Calculated properties

ScInO3 (R3c, rhombohedral), P = 12 GPa by MACE-MPA-0+D3(BJ) (machine-learned potential) -> average volume per atom 11.6 Å³ per atom
MnFe2 (Fmmm), +0.8% biaxial strain in the (010) plane by DFT-PBE -> calculated electronic band gap 0.00 eV